DFT (LDA) gives ZrAuZn$_2$ (space group P4/mmm, No. 123) an E$_{form}$ of -0.32 eV per atom. hybrid DFT (HSE06) gives HfSnS$_2$Te$_2$ (space group P-3m1, No. 164) (remark: doubtful: it includes the strain energy of another functional's geometry) an E$_{form}$ of -0.66 eV per atom. DFT (r2SCAN) predicts that Y3ZrO (space group Pm-3m) has an E$_{form}$ of -1.16 eV per atom. hybrid DFT (HSE06) predicts that Pd3CuGa2 (space group P4/mmm) has an E$_{form}$ of -0.65 eV per atom. OFR2 gives TaZrN$_2$ (space group Pmc2$_1$, No. 26) an E$_{form}$ of -1.22 eV per atom. DFT (LDA) gives HgCd$_3$SeTe$_3$ (space group P3m1, No. 156) an E$_{form}$ of -0.33 eV per atom. DFT (r2SCAN) gives Tl$_3$TaS$_4$ (space group I-43m, No. 217) an E$_{form}$ of -0.82 eV per atom. hybrid DFT (HSE06) predicts that HgSnSe (space group Cmme, No. 67) (remark: doubtful: it includes the strain energy of another functional's geometry) has an E$_{form}$ of -0.25 eV per atom. DFT (r2SCAN) predicts that Ag2CdGeS4 (space group I-42m) has an E$_{form}$ of -0.45 eV per atom. DFT (r2SCAN) predicts that TiCoCuSn (space group F-43m, No. 216) has an E$_{form}$ of -0.21 eV per atom. DFT (PBEsol) predicts that VPt (space group P4/mmm) has an E$_{form}$ of -0.59 eV per atom. DFT (r2SCAN) gives ZrTiGe2Si2 (space group C2/m) an E$_{form}$ of -0.25 eV per atom. rVV10 predicts that Ge$_2$O$_3$ (space group R-3, No. 148) has an E$_{form}$ of -1.55 eV per atom. DFT (PBEsol) predicts that Ga$_3$AlAsP$_3$ (space group Pm, No. 6) has an E$_{form}$ of -0.42 eV per atom. PET-MAD-S 1.6 (machine-learned potential) gives Hf$_4$AuGaN$_2$ (space group P-6m2, No. 187) an E$_{form}$ of -1.18 eV per atom. WC gives MgHgSeTe (space group Cm, No. 8) (remark: doubtful: it includes the strain energy of another functional's geometry) an E$_{form}$ of -0.57 eV per atom.